r2SCAN meta-GGA gives Mg3WN4 (space group I-42m, #121) an average electron effective mass of 0.70 m_0.
optB88-vdW gives CS2 (space group Pbcn, #60) (at 1 GPa) (remark: doubtful) an average electron effective mass of 1.16 m_0.
GGA-PBEsol predicts that Cs2Na2HfS4 (space group C222, #21) has an average electron effective mass of 0.47 m_0.
HSE06+D3 gives C4H6O2S2 (space group P-1, #2) (remark: doubtful) an average electron effective mass of 3.78 m_0.
GGA-PBEsol predicts that BaAg2SiO3Se (space group Cmm2, #35) (-2% biaxial strain in the (100) plane) has an average electron effective mass of 0.30 m_0.
GGA-PBEsol predicts that Mg2TaN3 (space group C2/m, #12) has an average electron effective mass of 0.38 m_0.
r2SCAN meta-GGA gives MgHg2Zn3Te6 (space group Pmm2, #25) (at 4 GPa) an average electron effective mass of 0.10 m_0.
mBJ predicts that Sc2Se2Te (space group Immm, #71) has an average electron effective mass of 0.77 m_0.
HSE06+D3(BJ) gives C4H9NO2Se (space group P-1, #2) (+1% uniaxial strain along [010], other dimensions held) an average electron effective mass of 1.95 m_0.
r2SCAN meta-GGA predicts that ordered Cu2CdSi0.5Ge0.5S4 (space group Amm2, #38) has an average electron effective mass of 0.19 m_0.
r2SCAN meta-GGA gives Rb2SrSn2Se4 (space group C2/m, #12) (on the lattice of Rb2SrSn2S4) an average electron effective mass of 0.31 m_0.
r²SCAN+rVV10 gives ordered SnS1.5Se0.5 (space group P3m1, #156) (+2% biaxial strain in the (0001) plane) an average electron effective mass of 0.38 m_0.
rVV10 gives C2N2Te3 (space group Pnma, #62) (+3.6% biaxial strain in the (100) plane) an average electron effective mass of 0.60 m_0.
GGA-PBEsol gives Ba2ScBiO6 (space group R-3) (on the lattice of Pb2ScBiO6) an average electron effective mass of 0.54 m_0.
r²SCAN+D3(BJ) gives C7H4Br2Se (space group P2_1/m, #11) (remark: doubtful) an average electron effective mass of 1.37 m_0.
TASK gives ordered Zn0.4Cd0.6S0.2Se0.8 (space group Imm2, #44) an average electron effective mass of 0.17 m_0.